Simulation summary

According to PBEsol, monoclinic ordered Sn0.25Ge0.75O2 (P2) has a lattice parameter a of 4.444 angstrom, a lattice constant b of 5.444 angstrom, a lattice parameter c of 4.912 angstrom, a density ρ of 6.495 g/cm3, an average nearest-neighbor distance of 1.886 angstrom and a β angle of the conventional unit cell of 91.37 degrees. At the RPBE level, monoclinic ordered Zr0.5Ti0.5Nb2Si6 (P2) (remark: doubtful: it includes the strain energy of another functional's geometry) shows an E_form of -0.52 eV/atom.